Simulation summary

| crystal | symmetry | functional | remark | ΔE_mix vs. P31m Cs5AgSe3 and P31m Cs5AgS3 [meV atom⁻¹] |
|---|---|---|---|---|
| Cs5AgSeS2 | Cm | PBEsol+D3 | doubtful: it includes the strain energy of another functional's geometry | -2.698 |